* Ga2MnV3C2 (P3m1), Pb_{Ga} defect (next to 6 Ga and 6 V), doped with 12.5% lead: DFT (PBEsol) length of lattice vector a 2.921 angstrom, lattice parameter c 12.61 angstrom, average bond length at the dopant site (12 nearest neighbors) 2.839 angstrom, volume change per atom 2.230 %
* MgHg3Zn2Te6 (P3m1), In substituting for Hg (site 1 of 3), 1 in 9: r2SCAN meta-GGA length of lattice vector a 4.554 angstrom, lattice parameter c 22.18 angstrom, average bond length at the dopant site (4 nearest neighbors) 2.848 angstrom, volume change per atom 1.087 %